crystal & symmetry & functional & cell volume per atom [Å³ per atom] \\
\hline
Sc5TiW2Zn4 & I4mm & r²SCAN+D3(BJ)-ATM & 17.8 \\